- the gas-phase dissociative electron attachment e⁻ + ZnH(tBu) → Zn(tBu) + H⁻: PBE0-D3(BJ)//ωB97X-D3(BJ) (remark: not checked against measurements) thermodynamic threshold energy at 0 K 2.43 eV
- Ga vacancy near the interface of Al2O3 on GaN(0001), depth 6.1 Å in GaN, interface 1 = Ga-polar (0001) GaN meeting Al2O3, 4 N nearest neighbours: HISS (remark: one site in one model; not converged with the cell's size; the same calculation in HSE06 missed its lab check) U_eff (q = -2) 0.14 eV
- aqueous cleavage of the P-O bond of PO(OH)2-OSi(OH)3 (a cluster model of phosphosilicate glass) by F⁻, 3 further explicit waters, etchant at 1 mol/L, an alternative to the lowest path found, dissociative path: PBE0-D3(BJ)/SMD//B3LYP-D4 (remark: this method missed its lab check; rough, as a constrained structure stands in for a saddle) activation free energy at 25 °C (largest rise from the reactants or any earlier minimum) 150.8 kJ/mol
- m-hafnia, strontium–hydrogen complex (Sr_Hf–H_i), spin-polarized, total moment 1 μB at charge state 0 and 0 μB at charge state -1: HISS (remark: one charge is never the lowest (negative U); such values missed their lab check) photon energy of vertical emission on electron capture at charge 0, if radiative 3.43 eV
- polar orthorhombic (Pca21) HfO2 with Sr on 6.25% of the cation sites and compensating vacancies on 3.12% of the O sites, (001) film at -2% biaxial strain, one quasi-random Hf30Sr2O62 cell: r2SCAN+rVV10 (remark: not checked against measurements) average low-frequency dielectric constant at constant strain 19.9, εzz^S (static, z along the film normal) 22.0, mean high-frequency relative permittivity 4.65, static k value along the long a-axis at fixed strain 18.0, static dielectric constant along b at fixed strain 19.7, static dielectric constant along the polar c axis at fixed strain 22.0
- substitutional As at the Si site 2.1 Å below the Sc-terminated ScSi(010) surface, axes c < a < b: rev-vdW-DF2 h_As above the clean-surface top atomic plane -2.22 Å, displacement Δr of As from its nominal lattice site 0.14 Å, distance between As and the closest Sc atom 2.67 Å, distance between As and the closest Si atom 2.71 Å, Bader charge on As -1.48 e, greatest distance moved by a host atom 0.15 Å
- gas-phase bond fission of GeBrI2 yielding GeI2 + Br: ωB97M-V//ωB97X-D3(BJ) (remark: not checked against measurements) bond dissociation energy at 0 K 1.57 eV
- Cu [Fm-3m], step along [011] on the (100) surface, unreconstructed, one layer high, from the vicinal (5 -1 1) surface with terraces 6.3 Å wide, for the Cu atom with 10 neighbours within 3.03 Å: GGA-PBEsol outward displacement from the bulk position normal to the vicinal surface 0.05 Å, average bond length change relative to bulk -0.1 %, centre of the occupied d band (εd − EF) -2.66 eV
- the gas-phase dissociative electron attachment e⁻ + Hthd → thd + H⁻, parent molecule: 2,2,6,6-tetramethyl-3,5-heptanedione (enol), thd: the neutral radical of the 2,2,6,6-tetramethyl-3,5-heptanedionato ligand: PBE0-D3(BJ)//ωB97X-D3(BJ) (remark: not checked against measurements) thermodynamic threshold energy at 0 K 3.52 eV
- extra Ru atom in phosphosilicate glass with one P to eight Si, midgap Fermi level: DD-PBE0 on r2SCAN geometries (remark: not checked against measurements; the glass is a bond-switching model) equilibrium charge state 1 e
- amorphous In2O3, O atom (bonded to 4 In; 3.13 Å from the defect) (the lower in shift of 2 such) at an O vacancy holding two H (charge 0; as two H on metals; the missing O was bonded to 4 In; nearest metals In at 1.8 Å, In at 2.4 Å, In at 2.5 Å, In at 3.1 Å and In at 3.7 Å): r²SCAN (remark: not checked against measurements; a learned potential made the glass; with the core hole its sign may differ) initial-state O 1s core-level binding energy shift relative to the O average in the defect-free film -0.41 eV, initial-state O 1s core-level binding energy shift relative to the same atom in the defect-free structure -0.21 eV
- dissociation of adsorbed SiF2I into adsorbed SiFI and F on Si/Ti-terminated C54 TiSi2(131) (a < b < c setting): harmonic transition-state theory on RPBE//rev-vdW-DF2 log₁₀ of the forward rate constant kf (s⁻¹) at 200 °C 7.1, log₁₀ of the forward rate constant kf (s⁻¹) at 300 °C 8.0, log₁₀ of the forward rate constant kf (s⁻¹) at 400 °C 8.7, lg(k_rev/s⁻¹) at 300 °C, site-normalised, unit coverages 2.3